With WC, we obtain for neutral V_Cs in cubic Cs2 H6 Ir1 K1 in #225 (calculated in a cell of 40 atoms) a net μ_spin per cell of 1 μB and a largest on-site spin moment of 0.220 μB. With AM05, we obtain for orthorhombic La1 Ni4 Pt1 in #65 a theoretical bandgap energy of 0.00 eV. With DFT-r2SCAN, we obtain for the (100) surface of CaZn3Al in I4mm (6.2 Å film) a mean density of states in a window of roughly ±0.2 eV centred on E_F of 0.578 states/eV per atom. Calculations on ZrPd3 in I4/mmm with DFT-r2SCAN yield an a-axis length of 4.001 Å and a c of 8.075 Å. Calculations on the tetragonal Ni1 Ru4 Zr5 (110) surface in #123 (film 9.1 angstroms in thickness) with DFT (LDA) yield a theoretical bandgap energy of 0.00 eV. Calculations on a (11-20) film of TiSe (about 8 Å thick) with BLYP yield a work function φ of 3.53 eV. Calculations on the monoclinic Cu1 La1 Sr1 Te3 (010) surface in #11 (film 6.6 angstroms in thickness) with WC yield a theoretical bandgap energy of 0.92 eV. Calculations on the monoclinic Bi3 Cu1 O6 (110) surface in #10 (film 9.5 angstroms in thickness) with DFT-r2SCAN yield a VBM depth below vacuum of 5.42 eV. With DFT-HSE06, we obtain for the (11-20) surface of Ir2RhCo3 in P3m1 (7.9 Å film) a net magnetic moment μ of 1.20 μB per atom. Calculations on the orthorhombic Pr1 Sn2 (100) surface in #65 (film 4.5 angstroms in thickness) with SOGGA yield a work function φ of 3.19 eV. With DFT-HSE06, we obtain for As_S (site 3 of 4) in monoclinic Nb1 Rb1 S3 in #8 (1-in-18 replacement) a theoretical electronic gap between occupied and empty levels of 1.136 eV, a net μ_spin per cell of 1 μB and a largest on-site spin moment of 0.436 μB. With DFT-HSE06, we obtain for the (100) surface of YBiV2O8 in I-4m2 (10.8 Å film) a conduction band minimum below the vacuum level of 3.94 eV. With DFT-PBEsol, we obtain for the (110) surface of VRuCoGa in F-43m (4.1 Å film) a work function φ of 4.70 eV. With DFT-r2SCAN, we obtain for the tetragonal Cd1 Hg2 S4 Zn1 (100) surface in #121 (film 14.3 angstroms in thickness) a conduction band minimum below the vacuum level of 5.59 eV. Calculations on Sn substituting for Ga in Sc2Ni4GaGe3 in P-4m2 (1 in 4) with GAM (remark: doubtful: it includes the strain energy of another functional's geometry) yield a substitution energy of 0.84 eV. With PBEsol+SOC, we obtain for orthorhombic Fe1 In1 Ir2 O7 in #74 (remark: not the ground state) a net magnetic moment μ of 0.35 μB per atom. With PET-OMat-S (machine-learned potential), we obtain for Co2PtNi3 in R-3m a lowest ω_opt(Γ) (< 0 if imaginary) of 90.80 cm^-1. Calculations on neutral Ge_V (site 2 of 3) in trigonal C2 Ge2 Ti1 V3 in #156 (vs. pure elements, 32 atoms/cell) with PET-MAD-S 1.6 (machine-learned potential) yield a formation energy E_f of 4.29 eV. With DFT-HSE06, we obtain for a (010)-cut slab of ytterbium fluoride (thickness of about 10 Å, with substitution of the outermost F by Br) (remark: doubtful: the result may owe much to the strain of another method's geometry; 4f levels left out) a theoretical bandgap energy of 0.50 eV. With DFT-r2SCAN, we obtain for the rhombohedral Cd1 K2 P2 Rb2 (11-20) surface in #166 (film 11.6 angstroms in thickness) a VBM depth below vacuum of 2.61 eV. Calculations on a neutral Ti vacancy (6-fold site) in Ti10VSb5 in C2 (32-atom cell, from the pure elements) with DFT-r2SCAN yield a formation energy E_f of 1.32 eV. Calculations on the hexagonal Ca1 Ga1 Ni2 (10-10) surface in #194 (film 10.6 angstroms in thickness) with HISS yield a work function φ of 3.17 eV. With DFT-PBEsol, we obtain for neutral S_i in orthorhombic Cr4 Cu1 S8 Zn1 in #22 (calculated in a cell of 28 atoms) a greatest distance moved by any host atom of 1.063 Å. Calculations on the monoclinic B2 Ba2 Co1 O6 (100) surface in #12 (film 8.3 angstroms in thickness) with DFT-PBEsol (remark: not the ground state) yield a conduction band minimum below the vacuum level of 2.53 eV.